{"compound": "Cl4I2Na2Te", "space_group": "C2/m", "method": "r²SCAN, of the electrons alone, at long wavelengths", "birefringence": 0.510, "refractive index": 2.130}
{"compound": "CGe2Nb2Th", "space_group": "P4/mmm", "method": "r²SCAN+rVV10", "net magnetic moment [μB per atom]": 0.00}
{"compound": "AuCoO2", "space_group": "P6_3/mmc", "method": "r²SCAN+U", "density [g/cm³]": 10.88, "energy above competing phases [meV/atom]": -37}
{"compound": "CsGaSiTe4", "space_group": "I-4", "method": "r2SCAN meta-GGA", "volume [Å³ per atom]": 40.0}
{"compound": "Ba4PtSe3", "space_group": "R-3m", "method": "r²SCAN+rVV10", "theoretical band gap [eV]": 2.08}
{"compound": "BiBr4Li3Se", "space_group": "R3m", "method": "r²SCAN+D4", "density [g/cm³]": 4.30, "energy above competing phases [meV/atom]": 34}
{"compound": "RbVMoO6", "space_group": "P1", "method": "HSE06 hybrid DFT", "theoretical band gap [eV]": 3.62}
{"compound": "NaO4SnV", "space_group": "Cmcm", "method": "r²SCAN+rVV10", "volume [Å³ per atom]": 14.8}
{"compound": "HoLaO2Te", "space_group": "I4mm", "method": "r²SCAN, from the elastic constants", "longitudinal sound speed of a polycrystal [km/s]": 4.07, "shear sound speed of a polycrystal [km/s]": 2.09, "Debye temperature from the elastic constants [K]": 242}
{"compound": "PdPt3", "space_group": "P6_3/mmc", "method": "GGA-PBEsol", "logarithmic mean energy of the phonons that couple [meV]": 11.0, "London penetration depth without defects [nm]": 38, "coherence length without defects [nm]": 156, "spread of the superconducting gap over the Fermi surface [%]": 60, "product of λ and the phonons' mean square energy [meV²]": 102}
{"compound": "IrPtW", "space_group": "Pnma", "method": "r2SCAN meta-GGA", "volume [Å³ per atom]": 15.0}
{"compound": "I2Sc2Se", "space_group": "P-3m1", "method": "r2SCAN meta-GGA", "formation energy [eV per atom]": -1.56}